Q: What does r2SCAN-D4//ωB97X-D3(BJ) give for the gas-phase ion-pair formation e⁻ + Hf(NMe2)2(OiPr) → Hf(NMe2)2⁺ + OiPr⁻ + e⁻ (remark: not checked against measurements)?
A: The thermochemical threshold energy at 0 K is 9.01 eV.

Q: What does r2SCAN-D4 on a saddle from the learned potential OrbMol-v2 give for the gas-phase oxidative addition CoCp(CO) + CH4 → CoH(CH3)Cp(CO) (remark: not checked against measurements; DFT didn't confirm this saddle)?
A: The transition-state electronic energy relative to the separated reactants (triplet path) is 162.0 kJ/mol.

Task: estimate the HSE result for diffusion of the interstitial H along the Σ5 (310)[001] symmetric tilt grain boundary in diamond-cubic Si (Q = -1) (remark: not checked against measurements; no finite-size charge correction).
Answer: migration barrier (along [001]) 0.53 eV, migration barrier (along [1-30]) 0.96 eV and migration barrier in the easiest direction minus the bulk's 0.07 eV

Q: What does GGA-PBEsol give for F_{i} migration in gallium(III) nitride (GaN) (path: the lowest for long-range travel along one line, charge -1) (remark: a rival form or path lies close; not checked against measurements)?
A: The migration volume (positive if pressure raises the barrier) is 2.6 Å³, the slope of the migration barrier with tensile biaxial strain in the (001) plane is -223 meV/% and the slope of the migration barrier with tensile strain under uniaxial stress along [100] is -75 meV/%.

Task: estimate the PBE0-D3(BJ)/SMD//B3LYP-D4 with 12 explicit outer waters result for the ionization equilibrium [Ce(SO4)2(H2O)6]⁻ ⇌ H⁺ + [Ce(SO4)2(OH)(H2O)5]²⁻ in water (ligand, in any protonation state: sulfate) (remark: the same calculation in ωB97M-V/SMD missed its lab check; the method's mean absolute error on like measurements is 2.2 log units).
Answer: pKa at 25 °C 10.8

Q: What does PBE0-D3(BJ) on r2SCAN+rVV10 geometries give for one triplet O2 molecule in porous OSG (SiCOH) network of composition Si27C18O45H54 with three Si atoms for every two methyl groups (remark: not checked against measurements; the glass is a bond-switching model; the search can miss sites where the gas takes an electron or reacts; in some cells the top is approximate, as no saddle converged, or a lower path may be missing)?
A: The barrier to permeation (highest point of the easiest path through the glass, relative to the free gas, median over 5 cells) is -0.12 eV and the barrier to diffusion (highest point of the easiest path through the glass, relative to the lowest site, median over 5 cells) is 0.05 eV.

Q: What does HISS give for Ti on a lattice site in germanium (Ge) (M_tot = 1 μ_B at q = -1, M_tot = 2 μ_B at q = -2, metastable state at q = -1) (remark: it has rearranged away from the named sites; a lower state was found; this level is far from its measurements; this method missed its lab check)?
A: The transition level above valence band (-1/-2) is 1.03 eV and the transition level below conduction band (-1/-2) is 0.03 eV.
Experimentally, Ge (Fd-3m) has a defect level below the conduction band of 0.201 eV (for Ti, double acceptor, -/2-, substitutional, enthalpy corrected for capture barrier, DLTS) and a defect level below the conduction band of 0.228 eV (for Ti, double acceptor -/2-, substitutional, apparent activation energy, DLTS).

Task: estimate the RPBE on rescaled rev-vdW-DF2 geometries result for C in place of one Ta atom 0.8 Å below the Si-terminated TaSi2(10-12) surface (C relaxes off the site) (remark: the same calculation in rev-vdW-DF2 missed its lab check on pure metals; metastable, as a structure with a displaced host atom lies over 1 eV lower; reference state: a host atom moved far off its site; reference state: metastable, as the impurity lies lower away from the site).
Answer: segregation energy (from the like site 4.2 Å deep, negative if this site is favored) -1.37 eV

Q: What does HSE06 on r2SCAN geometries give for the IDB*-type inversion domain boundary on the (10-10) plane of indium(III) nitride (InN) [P63mc] (normal strain of −3% across the plane (negative = compressive), σ_⊥ held at the resulting value and its work included, one per 30 Å in a periodic cell) (remark: not checked against measurements)?
A: The computed band gap without the fault is 0.693 eV.

Task: estimate the TASK result for interstitial H near the a-SiO2/a-InGaZnO4 interface (z = 1.5 Å into a-SiO2 (z = 0 at interface 1), nearest bonded atoms 1 O at q = +1, 1 In and 1 Zn at q = -1) (remark: one site in one model; shallow levels aren't counted).
Answer: stable charge across the gap of amorphous InGaZnO4 1 e

Task: estimate the ωB97M-V/SMD//B3LYP-D4 result for the aqueous cleavage of the Si-C bond of Si(OH)3-CH2SiH3 (a cluster model of SiC or SiCO) by two HF (3 further explicit waters, etchant at 1 mol/L, its parts already together, associative path) (remark: this method missed its lab check).
Answer: Gibbs energy of the reactant complex relative to the separated reactants (25 °C) 23.2 kJ/mol, Gibbs energy of the first transition state relative to the separated reactants (Si-F forms, 25 °C) 63.9 kJ/mol, Gibbs energy of the intermediate relative to the separated reactants (adduct, 25 °C) 56.7 kJ/mol, Gibbs energy of the second transition state relative to the separated reactants (Si-C breaks and H transfer, 25 °C) 164.6 kJ/mol and Gibbs energy of the product complex relative to the separated reactants (25 °C) -79.0 kJ/mol

Q: What does scalar-relativistic PBE0 give for an isolated neutral Li–Sc atom pair (lowest-lying state found, central collision (b = 0), energy in the centre-of-mass frame) (remark: not checked against measurements)?
A: The distance of closest approach (at 1 eV) is 1.825 Å, the distance of closest approach (at 3 eV) is 1.506 Å, the distance of closest approach (at 10 eV) is 1.176 Å, the distance of closest approach (at 30 eV) is 0.919 Å, the distance of closest approach (at 100 eV) is 0.634 Å and the distance of closest approach (at 300 eV) is 0.419 Å.

Q: What does HSE06 on r2SCAN geometries give for an H atom (of a hydroxyl; nearest O at 0.981 and 1.81 Å; its O has Zn at 2.01 Å (which has 5 O), In at 2.25 Å (4 O)) at interstitial H (charge -1; as a hydroxyl; nearest metals Zn at 2.4 Å, Zn at 2.4 Å, Zn at 2.6 Å, In at 2.9 Å and In at 3.0 Å) in amorphous In-Ga-Zn oxide (In:Ga:Zn = 2:1:2) (remark: such values missed their lab check, which had only other elements; a learned potential made the glass; it may ionize in a larger cell; metals trap two of the electrons, and in HSE06 such forms are almost never as stable as charge +1; includes a lasting rearrangement of the glass)?
A: The quadrupole coupling C_Q of ²H is 0.247 MHz and the field-gradient asymmetry η is 0.08.

Task: estimate the one-shot HSE06 on r2SCAN+rVV10 orbitals and geometries result for a substrate-free HfO2 film with a thickness of 5 cation layers, cut parallel to the (111) plane of the polar Pca21 crystal (polar axis [001], NH occupying surface O sites at a coverage of 2 per 45 Å² on each face) (remark: not checked against measurements; sensitive to the arrangement of H; the k-mesh can miss a band edge).
Answer: electron affinity (from the bulk band edge, polarization's positive face) -0.16 eV and electron affinity (from the bulk band edge, polarization's negative face) 1.33 eV

Q: What does ωB97X-D3(BJ) give for gaseous Y(SH)⁻ (doublet, anion of: (sulfanyl)yttrium)?
A: The Hirshfeld charge on the Y atom is -0.56 e, the Hirshfeld charge on the sulfanyl ligand is -0.44 e, the Hirshfeld spin population on the Y atom is 0.96 and the Hirshfeld spin population on the sulfanyl ligand is 0.04.

Task: estimate the HISS result for V_O + N near the interface of a-HfO2 on a-InGa3Zn2O8 (depth in a-InGa3Zn2O8 = 0.7 Å, relative to interface 1) (remark: one site in one model; a nearby site is lower; a lower state of another sort isn't counted; a lower structure may be missing; includes a wider rearrangement of the stack; not checked against measurements).
Answer: passivation reaction energy (negative if exothermic) exchanging atoms with N2 molecules (Fermi level at mid-gap of amorphous InGa3Zn2O8) -0.05 eV and passivation reaction energy (negative if exothermic) from NH3, releasing 3/2 H2 (Fermi level at mid-gap of amorphous InGa3Zn2O8) 1.18 eV

Task: estimate the r2SCAN+rVV10 result for HfO2:(Gd,Nb) in the polar Pca2₁ phase, on 6.25% and 6.25% of cation sites respectively (zero stress, single Hf28Gd2Nb2O64 SQS, homogeneous polarization switching via the tetragonal phase) (remark: this method missed its lab check; probably an upper bound; real films switch at far lower fields).
Answer: intrinsic coercive field from the path's steepest slope (forward) 14.3 MV/cm and intrinsic coercive field from the path's steepest slope (backward) 15.6 MV/cm

Task: estimate the optB88-vdW//r2SCAN+rVV10 result for the reaction O-H* + Zr(NMe2)4 → O-Zr(NMe2)3* + HNMe2 (Zr(NMe2)4 = tetrakis(dimethylamido)zirconium) on amorphous Al2O3 with 7.2 OH per nm² (1.11 nm² cell) (remark: not checked against measurements; one patch of a glass that a learned potential made; the slab has a lower form).
Answer: reaction energy (from the separated reactants to the adsorbed products) -2.98 eV, reaction energy (from the separated reactants to the separated products) -2.59 eV and desorption energy of the gaseous product 0.39 eV

Q: What does LAK on r2SCAN geometries give for an O atom (bonded to 2 In and 1 Zn; 3.23 Å from the defect) at an O vacancy (charge 0; the missing O was bonded to 2 In and 2 Zn; nearest metals Zn at 1.6 Å, Zn at 1.8 Å, In at 1.9 Å, In at 2.8 Å and Zn at 2.9 Å) in amorphous In-Zn oxide (In:Zn = 1:3) (remark: such values missed their lab check; a learned potential made the glass)?
A: The quadrupole coupling C_Q of ¹⁷O is -2.78 MHz.

Task: estimate the ωB97M-V without VV10//ωB97X-D3(BJ) result for gaseous CH2Br (name: bromomethyl radical) (remark: not checked against measurements).
Answer: mean static electronic polarizability 5.34 Å³

Task: estimate the scalar-relativistic ωB97M-V result for an isolated neutral Si–Ta atom pair (lowest electronic state found, relative to the separated-atom limit) (remark: not checked against measurements).
Answer: interaction energy (0.6 Å apart) 792.5 eV, interaction energy (0.7 Å apart) 465.6 eV and interaction energy (0.8 Å apart) 290.5 eV

Q: What does PBEsol ΔSCF on r2SCAN+rVV10 geometries give for a surface O atom (bonded to H and Si, and to Si of the adsorbate; donating an H bond to O; level with the adsorbate-free surface's top heavy atom) beside intact adsorbed SiCl2 on α-cristobalite SiO2(101) with 4.9 single silanols per nm² (coverage 0.61 per nm²) (remark: its lab check passed, but had no case like this; at best metastable, as a reacted form is lower)?
A: The core-level O 1s binding energy (from the vacuum level of the adsorbate-free surface, calibrated to one measured line) is 539.43 eV and the core-level O 1s binding-energy shift (relative to the substrate's own line) is 1.49 eV.

Q: What does r²SCAN give for Hf0.5Zr0.5O2:(Y,Ta) in the polar Pca2₁ phase, on 6.25% and 6.25% of cation sites respectively (biaxially strained (0%) (001) film, one Hf14Zr14Y2Ta2O64 special quasi-random supercell, monodomain state, direction 1 the long axis and direction 3 the polar axis, with P measured from fluorite) (remark: not checked against measurements)?
A: The piezoelectric constant e33 is -1.41 C/m², the piezoelectric constant e31 is -2.00 C/m², the piezoelectric constant e32 is -1.65 C/m², the piezoelectric constant e15 is -0.31 C/m² and the piezoelectric constant e24 is 0.70 C/m².

Task: estimate the r²SCAN result for an In atom (neighbours O at 2.12, 2.15, 2.16, 2.22, 2.38 and 2.63 Å; nearest metal Ga at 3.00 Å; 2.86 Å from the defect) at an O vacancy (charge +2; the missing O was bonded to 3 In; nearest metals In at 2.4 Å, In at 2.6 Å, In at 2.9 Å, In at 2.9 Å and Zn at 3.2 Å) in amorphous In-Ga-Zn oxide (In:Ga:Zn = 10:1:1) (remark: such values missed their lab check, which had only other elements; a learned potential made the glass; the sign means little, as η is near 1).
Answer: quadrupole coupling C_Q of ¹¹⁵In -195 MHz and field-gradient asymmetry η 0.92

Task: estimate the r2SCAN+rVV10 result for tricarbonyl(trimethylenemethane)ruthenium adsorbed on a full inhibitor layer of trimethoxy(propyl)silane (bound by Si(nPr)(OMe)3 → SiC5H13O2* + CH2O* + ½ H2; 2.0 per nm²), less one molecule per cell, on bare W(110) (1.48 nm² cell) (remark: the adsorbed molecule has taken so much charge that it has all but reacted; the reference layer relaxed to a lower form).
Answer: shortest distance from the molecule's O to the surface's W 2.11 Å, shortest distance from the molecule's C to the surface's W 2.10 Å, height of the precursor's Ru above the undisturbed layer's top heavy atom -2.8 Å and net Bader charge of the adsorbed molecule -3.01 e

Q: What does LAK on r2SCAN geometries give for a Ga atom (neighbours O at 1.81, 1.84, 1.87 and 1.88 Å; nearest metal Zn at 2.89 Å; 2.83 Å from the defect) at interstitial H (charge 0; as H on metal; nearest metals Zn at 1.7 Å, Zn at 1.7 Å, Ga at 2.8 Å, Zn at 2.8 Å and Zn at 3.1 Å) in amorphous multicomponent oxide with In, Ga and Zn cations in a mole ratio of 1:3:6 (remark: a learned potential made the glass; the structure isn't a minimum in HSE06; this form is never the stable one in HSE06)?
A: The net s spin on the atom (in its PAW sphere) is -0.002 electrons, the net p spin on the atom (in its PAW sphere) is -0.003 electrons and the net d spin on the atom (in its PAW sphere) is 0.001 electrons.

Task: estimate the r2SCAN+rVV10 result for a gain peak (mostly the antisymmetric N-C stretch of CH3 bonded to N) in the infrared difference spectrum (after less before, reacting groups only, field normal to the surface, 20 cm-1 line width) of the step N-H* + HfCp(NMe2)3 → N-Hf(C5H5)(NMe2)2* + HNMe2 on β-Si3N4(0001) covered with NH2 (6.0 nm⁻²) and NH (6.0 nm⁻²) (cell covering 1.5 square nanometres) (remark: such values missed their lab check in r2SCAN+rVV10; the product may have lower forms).
Answer: harmonic wavenumber 1162 cm-1

Task: estimate the r²SCAN result for an isolated [10-10] wire in vacuum, 1.15 nm in diameter, of ruthenium metal (Ru) [P63/mmc] (36 atoms per unit cell) (remark: this method missed its lab check on elements' work functions; magnetic here, unlike the bulk, perhaps spuriously).
Answer: work function 4.38 eV

Q: What does r2SCAN+rVV10 give for Ir adatom on Cu(2 ML)/Ir(111), pseudomorphic (remark: not checked against measurements; the adatom is metastable, as it's lower once it enters or rearranges the surface; it's partly embedded in the top layer; the program warned about an electronic state; the added element's arrangement is assumed)?
A: The hopping diffusion barrier in the easiest direction is 0.477 eV and the barrier for exchange with a surface atom is 0.032 eV.

Task: estimate the r2SCAN-D4//ωB97X-D3(BJ) result for the formation of Mo(N(CH3)2)F5 and Al(N(CH3)2)2F from MoF6 and Al(N(CH3)2)3 via gas-phase ligand exchange (remark: not checked against measurements).
Answer: reaction enthalpy at 298 K -112.5 kJ/mol

Task: estimate the optB88-vdW//r2SCAN+rVV10 result for the reaction O-H* + Ru(EtCp)(dmpd) → O-Ru(EtCp)* + Hdmpd (Ru(EtCp)(dmpd) = (2,4-dimethylpentadienyl)(ethylcyclopentadienyl)ruthenium) on amorphous Ta2O5 surface with an OH density of 4.7 nm⁻² (cell footprint 1.27 nm²) (remark: not checked against measurements; one patch of a glass that a learned potential made; the slab has a lower form).
Answer: reaction energy (from the separated reactants to the adsorbed products) -1.23 eV, reaction energy (from the separated reactants to the separated products) 0.76 eV, reaction energy (from the separated reactants to the separated products, with the surface annealed) -0.08 eV and desorption energy of the gaseous product 1.99 eV

Task: estimate the r2SCAN+rVV10//rev-vdW-DF2 result for Co(0001) with an adlayer of I atoms (0.85 nm² of surface per periodic cell) (remark: not checked against measurements).
Answer: mean formation energy per adsorbate (1.2 per nm², against I2(g)) -2.38 eV, mean formation energy per adsorbate (2.4 per nm², against I2(g)) -2.32 eV, mean formation energy per adsorbate (3.5 per nm², against I2(g)) -2.32 eV, mean formation energy per adsorbate (4.7 per nm², against I2(g)) -2.33 eV, mean formation energy per adsorbate (5.9 per nm², against I2(g)) -2.13 eV and mean formation energy per adsorbate (7.1 per nm², against I2(g)) -1.93 eV